formula & space group & case & functional & volume [Å³ per atom] \\
\hline
Ca$_4$CdSn$_2$ & No. 166 & - & r2SCAN & 31.5 \\
CsRbCaMgSb$_2$ & No. 6 & 2 + 2 superlattice & PBEsol & 37.4 \\
AlGaN$_2$ & No. 160 & 1 + 1 superlattice & PET-MAD-S 1.6 (machine-learned potential) & 10.9 \\
BeHgSiGeAs$_4$ & No. 82 & 1 + 1 superlattice & r2SCAN & 21.9 \\